r2SCAN gives a Pt atom (bonded to 12 Pt at 2.74 to 2.85 Å; 4.6 Å into the electrode from the electrode's outer plane) in a stack of monoclinic HfO2(010) between Pt(111) electrodes (remark: one small model of the interface) a ground-state atoms-in-molecules (AIM) charge on Pt of 0.01 e.
r2SCAN gives NiAl [Pm-3m] (in tension along [100], other stresses relaxed) (remark: past the first instability in r2SCAN) a transverse strain perpendicular to the loading direction and to [010] at 40% tensile strain of -10.6 %, a transverse strain perpendicular to the loading direction and to [010] at 42.5% tensile strain of -10.8 %, a transverse strain perpendicular to the loading direction and to [010] at 45% tensile strain of -10.9 %, a transverse strain perpendicular to the loading direction and to [010] at 47.5% tensile strain of -11.1 %, a transverse strain perpendicular to the loading direction and to [010] at 50% tensile strain of -11.2 % and a transverse strain perpendicular to the loading direction and to [010] at 52.5% tensile strain of -11.3 %.